Calculated properties

Compound; Space group; Case; Functional; Remark; Result
adsorbed CH3OH → adsorbed CH3O + adsorbed H on η2-CuAl(001) with Al/Cu termination, lattice axes labelled so that b < c < a; -; -; RPBE//rev-vdW-DF2; not checked against measurements; energy of reaction with all species adsorbed separately -0.72 eV
the gas-phase dissociative electron attachment e⁻ + SbCl3(NMe3) → SbCl2(NMe3)⁻ + Cl; -; -; r2SCAN-D4//ωB97X-D3(BJ); not checked against measurements; 0 K thermochemical threshold energy 1.99 eV
m-zirconium oxide; -; defect pair of zirconium-site strontium and oxygen-site carbon, charge +1, spin 1/2, on the O site with 3 Zr at a mean 2.09 Å, about C1 symmetry, nucleus: Zr with 6 O at 2.00 to 2.30 Å and 1 C at 2.43 Å, 2.43 Å from the atom with the most spin; PBEsol on HSE06 geometries; "this charge is never the stable one; the isotropic part lacks core polarization"; axial hyperfine parameter b of ⁹¹Zr (defined by A∥ = a + 2b) -5.50 MHz
rutile titania; -; titanium-site manganese, charge -2, spin 5/2, about D2h symmetry, nucleus: Mn with 6 O at 2.07 to 2.11 Å, part of the defect and with the most spin; PBEsol on HSE06 geometries; not checked against measurements; e²Qq/h (⁵⁵Mn) 12.5 MHz
a-InGaZnO (In:Ga:Zn = 1:3:2); -; "O atom (bonded to 1 In, 1 Ga and 2 Zn; 3.93 Å from the defect) at interstitial H (charge +1; as a hydroxyl; nearest metals Ga at 2.3 Å, Zn at 2.4 Å, Zn at 2.4 Å, Ga at 2.7 Å and Zn at 2.7 Å)"; LAK on r2SCAN geometries; "such values missed their lab check; a learned potential made the glass"; oxygen-17 quadrupolar coupling C_Q -1.95 MHz
Ni(CH2CHCH2)Cp adsorbed on Si-terminated NiSi2(111) precovered with 5.2 CH3 per nm²; -; 1.15 nm² cell; rev-vdW-DF2; -; "q_ads (Bader) -0.70 e; Δφ on adsorption -0.37 eV; largest harmonic frequency of the adsorbed species 3174 cm⁻¹"
the reaction AlH(CH3)2* → Al(CH3)2* + H* on Al-terminated RuAl(100) precovered with 2.5 (EtCp) per nm²; -; 1.61 nm² cell; harmonic transition-state theory on RPBE//rev-vdW-DF2; "the layer rearranges into a higher form than its reference, and a lower one may exist; an adsorbed state may be short-lived; the search may have missed a lower arrangement of the layer"; log10(k_rev/s⁻¹) at 300 °C, per site at unit coverages 12.5
wurtzite Ga0.67Sc0.33N(0001) film sandwiched between Al-terminated RhAl(001) electrodes under short-circuit conditions; -; 8 cation planes thick, ordered alloy with zigzag chains of the rarer cation, CsCl-type RhAl strained to fit the film, abrupt single-domain model; PBEsol with a finer k-mesh on r2SCAN+rVV10 geometries; "the same calculation in r2SCAN+rVV10 missed its lab check; includes any change in the interface's bonding"; n-type SBH difference between polarization states (away from minus toward the electrode) -1.15 eV
Li segregated at the Σ9 (114)[1-10] symmetric tilt grain boundary in bcc Mo; -; one solute atom per 0.84 nm²; PBEsol; only its sign in r2SCAN was checked against measurements; Rice-Wang ΔW_sep per solute, most favorable free-surface site on either side of the fracture (< 0 embrittling) -1.63 eV
gallium(III) phosphide (GaP); -; defect pair of a phosphorus-site vacancy and gallium-site magnesium, charge +2, atom: Ga with 3 P at 2.29 to 2.30 Å, 2.9 Å from the defect; PBEsol ΔSCF on r2SCAN geometries; "such values missed their lab check, which had only other elements; one k-point can split like atoms by about 0.3 eV; less sure, as charge may have moved towards the hole"; Ga 2p core-electron binding energy shift (ΔCEBE) relative to the pristine lattice 1.03 eV
the reaction HCOOH* → HCOO* + H* on Ru(0001) precovered with 3.1 Me-amd per nm²; -; 1.59 nm² cell, Me-amd: N,N'-dimethylacetamidinate; optB88-vdW//rev-vdW-DF2; "the same calculation in rev-vdW-DF2 missed its lab check on clean surfaces' barriers; any barrier to entering the layer is left out"; ETS relative to the gas-phase reactant -0.43 eV
α-cristobalite SiO2(101) with 4.9 single silanols per nm²; -; "surface O atom (bonded to Si, and to V of the adsorbate; level with the adsorbate-free surface's top heavy atom) beside the adsorbed product of the step O-VOCl2* + H → O-VOCl* + HCl (earlier: VOCl3 binds at O-H and loses Cl as HCl), coverage 0.61 per nm²"; r2SCAN on r2SCAN+rVV10 geometries; the product may have lower forms; "O Bader charge (ground state) -1.38 e; net Bader charge of the core-ionized oxygen atom, core-hole charge included -0.81 e"
reaction 2 Ti(N(CH3)2)2Cl2(g) + 2 SiH4(g) → TiSi2(s) + TiCl4(g) + 4 CH3NCH2(g) + 6 H2(g); -; -; optB88-vdW//rev-vdW-DF2; this method missed its lab check, putting depositions too far uphill; "ZPE-uncorrected reaction energy (electronic energies only) 5.96 eV; Gibbs free energy of reaction at 200 °C and 1 bar partial pressure of each gas 0.96 eV; Gibbs free energy of reaction at 300 °C and 1 bar partial pressure of each gas 0.10 eV; Gibbs free energy of reaction at 400 °C and 1 bar partial pressure of each gas -0.78 eV"
interstitial O near the a-HfO2/a-InGaZn4O7 interface; -; 1.0 Å into the amorphous InGaZn4O7 from interface 2, bonded to 2 O at charge +2, bonded to 2 Hf + 1 Zn at charge -2; HISS; "one site in one model; a metastable level in HSE06; the same calculation in HSE06 missed its lab check"; defect level (+2/+1) above EV of a-InGaZn4O7 1.89 eV
outward diffusion of H at the Al-terminated NiAl(100) surface; -; the most weakly bound atom of an adsorbed layer of 10.6 H atoms/nm² (7 per cell), with the others left on the surface, from its most stable site 2.15 to 4.3 Å deep to that up to 2.15 Å deep, no tunneling; BEEF-vdW + harmonic transition-state theory on rescaled rev-vdW-DF2 geometries and vibrations; not checked against measurements; "log₁₀(k/s⁻¹) at 200 °C 7.6; log₁₀(k/s⁻¹) at 300 °C 8.6; log₁₀(k/s⁻¹) at 400 °C 9.2"
H at an interstitial site in amorphous In-La oxide (In:La = 5:1 at. ratio); -; charge -1, with H bonded to In at 1.80 Å, In at 2.22 Å, and 2.74 Å from the nearest O; r2SCAN; "a learned potential made the glass; this method's wavenumbers just missed their lab check"; "highest harmonic wavenumber of H 1497 cm⁻¹; Bader charge of the hydrogen atom -0.44 e"
Si3N4/Al0.25Ga0.75N stack with interfaces on the polar Al0.25Ga0.75N faces; -; "N atom (bonded to 1 H at 1.01 Å and 3 Ga at 1.95 to 1.96 Å; bonded to the added H; 4.0 Å into the Al0.25Ga0.75N from the interface at the metal face (0001) of Al0.25Ga0.75N) at interstitial H (charge +1; 3.9 Å into the Al0.25Ga0.75N from the interface at the metal face (0001) of Al0.25Ga0.75N) in a stack"; PBEsol ΔSCF on HSE06 geometries; "atoms' shifts narrowly missed their lab check; one small model of the interface"; "N 1s CLS vs. the same atom with the defect absent 1.13 eV; initial-state N 1s binding energy shift relative to the same atom in the defect-free structure 0.75 eV; N 1s ΔBE, final-state part (with defect minus without, same atom) 0.38 eV"
normal near-interfacial Si-Si bond (N added) in SiO2-on-Si(001) model 3; -; 1.6 Å into the Si from interface 1; HSE06; "one site in one model; the defect moves or rebonds away from this site; not checked against measurements"; "passivation reaction energy ΔEr (products minus reactants, N2 molecules as the atom reservoir, EF at mid-gap of Si) -1.42 eV; ΔE_pass (from NH3, 3/2 H2 released, EF at Si midgap, negative if exothermic) -0.31 eV"
zinc-blende ZnS; F-43m; zinc-site gold, in its lowest form at each charge; HSE06; not checked against measurements; "Fermi level above EV at which the stable charge state changes between 0 and -1, for a hydrostatic volume change of -1.5% 1.011 eV; Fermi level above EV at which the stable charge state changes between 0 and -1, for a hydrostatic volume change of +1.5% 1.007 eV; Ev-referenced 0/-1 charge-state transition energy at -2% biaxial strain in the (001) plane, most favourable orientation 1.012 eV; Ev-referenced 0/-1 charge-state transition energy at +2% biaxial strain in the (001) plane, most favourable orientation 1.025 eV; Fermi level above EV at which the stable charge state changes between 0 and -1, for the lowest-energy defect orientation at -1% strain under uniaxial stress along [110] 0.990 eV; Fermi level above EV at which the stable charge state changes between 0 and -1, for the lowest-energy defect orientation at +1% strain under uniaxial stress along [110] 1.019 eV"
Ta atom occupying one Al site at a Σ11 (113)/[1-10] symmetric tilt grain boundary in Cu3Au-type Al3Sc; -; one solute atom per 1.11 nm²; PBEsol; not checked against measurements; Rice-Wang ΔW_sep per solute, most favorable free-surface site on either side of the fracture (< 0 embrittling) 0.25 eV
bilayer GaS (parallel, AbbA BccB stacking); -; at +2% biaxial strain, sites lettered from the bottom, anions in capitals; r2SCAN+rVV10; not checked against measurements; "VBM with respect to the top-side vacuum level (at 0.17 of the way from Γ to M) -6.083 eV; projected weight of the highest-energy valence band state on layer 1 from the bottom 50 %; projected weight of the highest-energy valence band state on layer 2 from the bottom 50 %; E_CBM at M w.r.t. the vacuum above the top surface -3.872 eV; layer-resolved CBM weight (layer 1, numbered bottom to top) 48 %; layer-resolved CBM weight (layer 2, numbered bottom to top) 52 %"
(110) face of bare tungsten; -; ordered monolayer of the alcohol C10H5F17O (R-OH → RO* + ½ H2, R = 1H,1H,2H,2H-perfluorodecyl), 2.36 molecules per nm², 1 per cell; rev-vdW-DF2; -; "number of gauche defects in the chains 0 per cell; mean molecule–substrate bond count 3 per molecule; mean bond length between adsorbate O and surface W 2.22 Å"
HCOOH(ads) → HCO(ads) + OH(ads) on Cp-precovered Rh(211) (1.7 (Cp) per nm²); -; 1.78 nm² cell; rev-vdW-DF2; "not checked against measurements; the search may have missed a lower arrangement of the layer"; energy of reaction with all species adsorbed separately -0.53 eV
insertion reaction ScBr3 + SiHCl → Sc(SiHBrCl)Br2 in the gas phase; -; -; CCSD(T)//ωB97X-D3(BJ); "the same calculation in ωB97M-V missed its lab check on transition metals' reaction enthalpies; a species has a lower isomer; the bond is only partly broken in the product"; enthalpy change of the reaction at 298 K -133.6 kJ mol⁻¹
Si(110) covered with hydrogen except at the reacting site; -; band of the Si-H stretch of SiH bonded to Ge and two Si (2 modes per cell) at the reacting site after the step Si2H6(g) → Si2H5* + H* (at two bonded surface atoms (bare Si and bare Ge)), 1.3 nm² cell; rev-vdW-DF2; the product may have lower forms; mean bond distance of the stretching bonds 1.508 Å
thermal ALD of MoSi2 on Mo/Si-terminated tetragonal MoSi2(110) from MoF5, then SiH3CH3; -; doses: 10 Pa for 2 s then 100 Pa for 10 s, with 5 s purges; a mean-field microkinetic model on rev-vdW-DF2 (worse than guessing on published processes); "this model missed its lab check; growth from the precursor alone may be false; saturation is unsure, as dense layers rebuild the surface; no growth of MoSi2, with solid C favoured; that may be false, as this functional puts deposition too far uphill"; "net areal density of Mo atoms added per cycle at 200 °C 0.00 atoms/nm²; net areal density of Si atoms added per cycle at 200 °C 0.00 atoms/nm²; net areal density of Mo atoms added per cycle at 300 °C 0.00 atoms/nm²; net areal density of Si atoms added per cycle at 300 °C 0.00 atoms/nm²; net areal density of Mo atoms added per cycle at 400 °C 0.00 atoms/nm²; net areal density of Si atoms added per cycle at 400 °C 0.00 atoms/nm²"
ZnF2(110) with a single ZnF2 unit added; -; ligand transfer F* + HCl → Cl* + HF, which hands Cl to the added Zn atom (originally bonded to 5 F), 1.65 nm² cell; r2SCAN+rVV10; not checked against measurements; energy of the deepest minimum found relative to the separated reactants -1.11 eV
hydroxylated wurtzite ZnO(0001), with 5.6 bridging OH per nm²; -; "C atom (in C2H6Al; bonded to 3 H and Al; C-Al 2.02 Å) of reacted AlMe3 (split into C2H6Al (on O) and CH3 (on Zn)), coverage 0.92 per nm²"; HSE06 ΔSCF on r2SCAN+rVV10 geometries; "not checked against measurements; the slab has an unscreened polarization field; other products may be lower"; ΔBE(C 1s) vs. C bonded to 3 H and Al in AlMe3(g) -2.80 eV
amorphous In-Ga-O with In:Ga = 3:1; -; "H atom (neighbours In at 1.87 Å (which has 5 O), In at 1.92 Å (5 O); nearest O at 2.31 and 2.58 Å) at an O vacancy with one H 3.2 Å away (charge 0; as H on metal; the missing O was bonded to 4 In; the metals nearest to the vacant site are In at 1.9 Å, In at 2.0 Å, In at 2.4 Å, In at 3.8 Å and In at 3.8 Å)"; HSE06 on r2SCAN geometries; "a learned potential made the glass; it may ionize in a larger cell; this form is never the stable one in HSE06"; s-orbital spin population in the atom's PAW sphere 0.005 electrons
adsorbed AlH(CH3) on IrAl(110) (mixed Al/Ir termination, CH3 precoverage 7.8 nm⁻²); -; 1.02 nm² cell; optB88-vdW//rev-vdW-DF2; "the same calculation in rev-vdW-DF2 missed its lab check on clean surfaces; the surface itself rearranges; the layer rearranges into a higher form than its reference, and a lower one may exist; a bond is so stretched that an adsorbate may be little more than its pieces"; change in adsorption energy relative to the clean surface (positive = weaker binding) 1.86 eV
bare (010) surface of β-Ga2O3; -; etch step CHF3(g) → CF2 (near the surface, with no covalent bond to it) + F (on 2 Ga) + H (on 1 O) (CHF3 breaking its C-F bond), 1.37 nm² cell; HSE06-D3(BJ)//r2SCAN+rVV10; "not checked against measurements; the surface is metastable, as it has a lower form"; "adsorption energy E_ads before reaction (negative = exothermic) -0.55 eV; product energy minus the sum of the isolated reactant energies -0.02 eV"
aluminium (Al); Fm-3m; V solute substituting for Al at the 60° dislocation with Burgers vector 1/2⟨110⟩, Burgers vector 1/2⟨110⟩, line along ⟨110⟩, glide plane (111), one defect per 8.5 Å of line; PBEsol; -; "dNN(V) in the bulk 2.76 Å; Löwdin atomic charge on V (bulk) 0.46 e"